First-principles data

PBEsol gives HfGeO4 (R-3m) a formation enthalpy of -2.50 eV/atom.

PET-OMAD-S (machine-learned potential) predicts that Ga6Sb5Bi (P-4m2) has a formation enthalpy of -0.09 eV/atom.

r2SCAN+rVV10 gives ordered SrTi0.5Zr0.5O3 (P4/mmm) (remark: doubtful: it includes the strain energy of another functional's geometry) a formation enthalpy of -3.59 eV/atom.

PBEsol gives TiPtNi2Si4 (Pm) a formation enthalpy of -0.51 eV/atom.

PBE+U gives EuPt4Sn4 (P63/mmc) a formation enthalpy of -0.53 eV/atom.

PBE predicts that TlReS4 (I41/amd) has a formation enthalpy of -0.24 eV/atom.

PBE gives ordered Zr0.5Ti0.5Si (P21/m) (remark: doubtful: it includes the strain energy of another functional's geometry) a formation enthalpy of -0.83 eV/atom.

RPBE predicts that RuPtPdNi (Pmmm) (remark: doubtful: it includes the strain energy of another functional's geometry) has a formation enthalpy of 0.18 eV/atom.

PBE gives NaTiO3 (P4mm) a formation enthalpy of -2.16 eV/atom.

PBE+U predicts that Mn3NiSi2O8 (Imma) has a formation enthalpy of -2.42 eV/atom.

PBE predicts that Na2AuInP2 (P-4m2) has a formation enthalpy of -0.24 eV/atom.

LDA gives WPtS2Se2 (C2/m) (remark: doubtful: it includes the strain energy of another functional's geometry) a formation enthalpy of -0.32 eV/atom.

PET-MAD-S 1.6 (machine-learned potential) predicts that Sc2GaN3 (P-6m2) (P3m1 order with 33% unlike pairs) has a formation enthalpy of -1.49 eV/atom.

LDA gives FeRu (Pm-3m) (remark: not the ground state) a formation enthalpy of 0.24 eV/atom.

PET-OMat-S (machine-learned potential) predicts that ordered Ta0.4Nb0.6C (P-6m2) has a formation enthalpy of -0.18 eV/atom.

PET-OMAD-S (machine-learned potential) gives ordered Sn0.1Si0.4Ge0.5 (Imm2) a formation enthalpy of 0.03 eV/atom.